Simulation summary

r²SCAN and r²SCAN+rVV10 run on BaGa2GeSe6 (space group P1) finished: maximum Pockels coefficient r_max = 6.02 pm/V, max. electro-optic FOM (n³r) = 101 pm/V, highest n³r normalized by the relative permittivity in the field direction = 7.13 pm/V
r²SCAN run on NdAl3(BO3)4 (space group R32) finished: maximum Pockels coefficient r_max = 1.46 pm/V, max. electro-optic FOM (n³r) = 8.38 pm/V, highest n³r normalized by the relative permittivity in the field direction = 0.87 pm/V
r²SCAN run on Ba2SnOF6 (space group Cc) finished: maximum Pockels coefficient r_max = 1.04 pm/V, max. electro-optic FOM (n³r) = 4.34 pm/V, highest n³r normalized by the relative permittivity in the field direction = 0.41 pm/V
r²SCAN run on GeSiON2 (space group P21) finished: maximum Pockels coefficient r_max = 1.03 pm/V, max. electro-optic FOM (n³r) = 6.80 pm/V, highest n³r normalized by the relative permittivity in the field direction = 0.98 pm/V
r²SCAN run on CuGaCl4 (space group P-42c) finished: maximum Pockels coefficient r_max = 3.43 pm/V, max. electro-optic FOM (n³r) = 19.7 pm/V, highest n³r normalized by the relative permittivity in the field direction = 4.33 pm/V
r²SCAN run on BaSr2MoN4 (space group Pmn2_1) finished: maximum Pockels coefficient r_max = 6.58 pm/V, max. electro-optic FOM (n³r) = 74.5 pm/V, highest n³r normalized by the relative permittivity in the field direction = 5.48 pm/V
r²SCAN run on LiP5 (space group Pna2_1) finished: maximum Pockels coefficient r_max = 1.51 pm/V, max. electro-optic FOM (n³r) = 47.6 pm/V, highest n³r normalized by the relative permittivity in the field direction = 3.94 pm/V
r²SCAN run on LaScMoO6 (space group P312) finished: maximum Pockels coefficient r_max = 4.05 pm/V, max. electro-optic FOM (n³r) = 44.0 pm/V, highest n³r normalized by the relative permittivity in the field direction = 1.26 pm/V
r²SCAN run on LiMg(NH3)2(BH4)3 (space group P63/m) finished: maximum Pockels coefficient r_max = 0.00 pm/V, max. electro-optic FOM (n³r) = 0.00 pm/V, highest n³r normalized by the relative permittivity in the field direction = 0.00 pm/V
r²SCAN run on AgTaP2O6(P2O7) (space group P2_12_12_1) finished: maximum Pockels coefficient r_max = 1.21 pm/V, max. electro-optic FOM (n³r) = 6.30 pm/V, highest n³r normalized by the relative permittivity in the field direction = 0.76 pm/V
r²SCAN and r²SCAN+rVV10 run on W2MoSe4S2 (space group P3m1) finished: maximum Pockels coefficient r_max = 0.87 pm/V, max. electro-optic FOM (n³r) = 10.8 pm/V, highest n³r normalized by the relative permittivity in the field direction = 2.01 pm/V
r²SCAN run on Ba4Nb2WO12 (space group R3m) finished: maximum Pockels coefficient r_max = 3.77 pm/V, max. electro-optic FOM (n³r) = 38.2 pm/V, highest n³r normalized by the relative permittivity in the field direction = 0.83 pm/V